DFT results

Q: What does r²SCAN give for cesium iodate in Pmn2<sub>1</sub>?
A: The formation enthalpy is -1.02 eV per atom.
When CsIO3 (phase not stated) is measured, the formation enthalpy is -526.3 kJ/mol, or -1.091 eV/atom (298 K).

Task: estimate the r²SCAN result for PdEu<sub>2</sub>Si<sub>3</sub> in P6/mmm.
Answer: formation enthalpy -0.81 eV per atom

Q: What does r²SCAN give for Mg14TiZn in P-6m2?
A: The formation enthalpy is 0.04 eV per atom.

Q: What does r²SCAN give for CuCa<sub>8</sub>N<sub>2</sub> in C2/m?
A: The formation enthalpy is -0.41 eV per atom.

Task: estimate the r²SCAN result for Ba4CaH10 in R-3m.
Answer: formation enthalpy -0.58 eV per atom

Task: estimate the r²SCAN result for Sr3P2S8 in P-3m1.
Answer: formation enthalpy -1.37 eV per atom

Q: What does r²SCAN give for Ir<sub>7</sub>Ti<sub>4</sub>Ge<sub>6</sub> in Im-3m?
A: The formation enthalpy is -0.64 eV per atom.

Task: estimate the r2SCAN+U result for Mn<sub>3</sub>CuO<sub>8</sub> in R-3m.
Answer: formation enthalpy -1.34 eV per atom